In7GaSe8 in Cm, sheet, 1 layer; r2SCAN+D3(BJ)-ATM; me* 0.19 m_e
In2Ga2PAs3 in Amm2, Al_In center, site fraction 1/8; DFT (r2SCAN); substitution energy E_sub -0.6 eV
LiSnS2 in R-3m, (10-10) surface, 4.3 Å film; DFT-PBEsol (remark: doubtful: a label or description may not fit the structure that was computed); conduction band minimum below the vacuum level 4.7 eV
SnSbAs2 in R3m, Pb_Sb center, site fraction 1/7; GAM (remark: doubtful: it includes the strain energy of another functional's geometry); substitution energy E_sub 0.2 eV
Be2Re, thin (10-10)-oriented layer, thickness ~11 Å, Zn replacing the outermost Be atoms; MS-PBEl; mean density of states in a window of roughly ±0.2 eV centred on EF 0.454 states/eV per atom
Hf5MoN6 in P-62m, (10-10) surface, 13.8 Å film; DFT-PBEsol; work function φ 3.9 eV
laitakarite (Bi4Se3) in R-3m; SCAN0 (remark: doubtful); calculated widest gap in the density of states around EF 0.672 eV; calculated HOMO-LUMO energy gap ΔEHL 0.672 eV
hexagonal GST-147, Al_Sb center (site 2 of 2), site fraction 1/16; r2SCAN+rVV10; calculated widest gap in the density of states around EF 0.494 eV; calculated HOMO-LUMO energy gap ΔEHL 0.494 eV; vs measured: GeSb4Te7 (amorphous): optical gap = 0.5 eV (film, optical transmission)
RbCdGeAs2 in P-1, neutral Xe_i center, 40 atoms per supercell; M06-2X; calculated widest gap in the density of states around EF 3.390 eV; calculated HOMO-LUMO energy gap ΔEHL 3.390 eV
V3Mo2 in R-3m; DFT-PBEsol; V/N 14 Å^3/atom
NaAcTe2 in R-3m, (11-20) surface, 9.4 Å film; N12-SX; ionization energy 4.8 eV
cubic gallium nitride, Cr_Ga center, with 12.5% chromium; DFT (r2SCAN); net spin magnetization integrated over the cell 3 Bohr magnetons; largest on-site spin moment 2.505 Bohr magnetons
Ni2Sn (11-20) surface in P6_3/mmc, 8.5 Å thin film; SOGGA (remark: doubtful: it includes the strain energy of another functional's geometry); surface energy per unit area 1.6 J m-2
Zr4GaB in P4/mcc; hybrid DFT (HSE06); calculated E_gap 0.0 eV
RuCo2Cu in P4/mmm, neutral Cu vacancy, 32-atom cell; PBEsol+DMFT; maximum dynamically screened moment of a d shell in the paramagnetic state 1.118 Bohr magnetons; largest instantaneous d-shell magnetic moment 1.745 Bohr magnetons
ScIrGa in Pnma, (100) surface, 9.5 Å film; optB86b-vdW; work function φ 3.4 eV